{"formula": "AlIrMn2 (110) surface", "sg": "F-43m, #216", "case": "d_slab = 4.1 Å", "xc": "DFT (PBEsol)", "work function [eV]": 4.47}
{"formula": "AlWO4 (100) surface", "sg": "Cmmm, #65", "case": "d_slab = 9.5 Å", "xc": "r2SCAN+SOC", "work function [eV]": 7.28}
{"formula": "SnV7 (100) surface", "sg": "I4/mmm, #139", "case": "d_slab = 6.4 Å", "xc": "hybrid DFT (HSE06)", "work function [eV]": 4.61}
{"formula": "OsK2Br6 (001) surface", "sg": "C2/m, #12", "case": "d_slab = 11.9 Å", "xc": "DFT (PBEsol)", "work function [eV]": 5.15}
{"formula": "Pt7Ni2", "sg": "P-31m", "case": "(11-20) surface, 9.4 Å film", "xc": "r2SCAN+rVV10", "work function [eV]": 5.36}
{"formula": "AlRh3 (100) surface", "sg": "I4/mmm, #139", "case": "d_slab = 7.6 Å", "xc": "BEEF-vdW", "work function [eV]": 5.02}
{"formula": "Mn2AlSi", "sg": "I4/mmm", "case": "(100) surface, 3.7 Å film", "xc": "DFT (r2SCAN)", "work function [eV]": 4.29}
{"formula": "Ni7Co4Fe (001) surface", "sg": "P-1, #2", "case": "d_slab = 18.0 Å", "xc": "DFT (LDA)", "work function [eV]": 5.23}
{"formula": "CuC2NH2Br", "case": "Te_Br in a sheet, 25% Te-doped", "xc": "r2SCAN+D3(BJ)-ATM", "remark": "doubtful", "work function [eV]": 4.37}
{"formula": "BiAgAuSe3 (010) surface", "sg": "P21/m, #11", "case": "d_slab = 6.1 Å", "xc": "DFT (PBEsol)", "work function [eV]": 4.79}
{"formula": "Au4Pd3Sc2 (001) surface", "sg": "C2/m, #12", "case": "d_slab = 8.0 Å", "xc": "MGGAC", "work function [eV]": 4.69}
{"formula": "BiAu (010) surface", "sg": "Fddd, #70", "case": "d_slab = 9.1 Å", "xc": "DFT (PBEsol)", "work function [eV]": 4.41}
{"formula": "Ru2PtAg", "sg": "R3m", "case": "(11-20) surface, 4.1 Å film", "xc": "DFT (r2SCAN)", "work function [eV]": 4.58}
{"formula": "Pd4Te (001) surface", "sg": "P-421c, #114", "case": "d_slab = 14.4 Å", "xc": "DFT (r2SCAN)", "work function [eV]": 4.74}
{"formula": "Al2Nb3ZrC2 (11-20) surface", "sg": "P3m1, #156", "case": "d_slab = 6.3 Å", "xc": "DFT (PBEsol)", "work function [eV]": 3.41}
{"formula": "NiTaTe2", "sg": "Pmna, #53", "case": "isolated sheet, 1L nanosheet", "xc": "r2SCAN+D3(BJ)", "work function [eV]": 4.37}
{"formula": "NiRuHfSi2 (100) surface", "sg": "I-4m2, #119", "case": "d_slab = 5.7 Å", "xc": "DFT (LDA)", "work function [eV]": 4.77}
{"formula": "YTi2Co2", "sg": "I4/mmm", "case": "(100) surface, 12.3 Å film", "xc": "BEEF-vdW", "work function [eV]": 3.86}
{"formula": "AgCoY4 (100) surface", "sg": "C2/c, #15", "case": "d_slab = 12.2 Å", "xc": "HISS", "work function [eV]": 2.82}
{"formula": "AuAsTe (100) surface", "sg": "C2/m, #12", "case": "d_slab = 22.9 Å", "xc": "TM", "work function [eV]": 4.40}
{"formula": "Ca2Au2Cu", "sg": "Immm", "case": "(100) surface, 8.4 Å film", "xc": "AM05", "work function [eV]": 2.63}
{"formula": "Rh3Pu (111) surface", "sg": "Pm-3m, #221", "case": "d_slab = 4.5 Å", "xc": "DFT (r2SCAN)", "work function [eV]": 3.94}
{"formula": "Zr2Ir", "sg": "I4/mcm", "case": "(101) surface, 4.3 Å film", "xc": "DFT (PBEsol)", "work function [eV]": 3.69}
{"formula": "Ga2Zn7Sc3 (100) surface", "sg": "C2/m, #12", "case": "d_slab = 4.2 Å", "xc": "DFT (LDA)", "work function [eV]": 3.65}
{"formula": "Al3CuAg3 (110) surface", "sg": "I4mm, #107", "case": "d_slab = 6.3 Å", "xc": "HISS", "work function [eV]": 4.43}
{"formula": "ZrCuP2 (100) surface", "sg": "P4/nmm, #129", "case": "d_slab = 3.6 Å", "xc": "BLYP", "work function [eV]": 3.90}
{"formula": "Hf5CN4 (100) surface", "sg": "C2/m, #12", "case": "d_slab = 18.5 Å", "xc": "r2SCAN+SOC", "work function [eV]": 3.92}
{"formula": "SnAg4Au (110) surface", "sg": "Amm2, #38", "case": "d_slab = 7.7 Å", "xc": "DFT (r2SCAN)", "remark": "doubtful: the cells may differ in a second way, such as a distortion that only some of them made, so their differences needn't come from the stated change", "work function [eV]": 4.53}
{"formula": "In4PdIrBa2 (110) surface", "sg": "Amm2, #38", "case": "d_slab = 9.8 Å", "xc": "DFT (r2SCAN)", "work function [eV]": 3.23}
{"formula": "BiPdCa (110) surface", "sg": "F-43m, #216", "case": "d_slab = 11.8 Å", "xc": "optB88-vdW", "work function [eV]": 3.56}
{"formula": "Ag2V2TiS6", "sg": "C2/m", "case": "(010) surface, 9.9 Å film", "xc": "DFT (PBEsol)", "work function [eV]": 5.12}
{"formula": "Pt2B", "case": "film, in (10-11) orientation,, thickness ≈ 10 Å, Au substituted for the outermost Pt", "xc": "DFT (r2SCAN)", "work function [eV]": 5.17}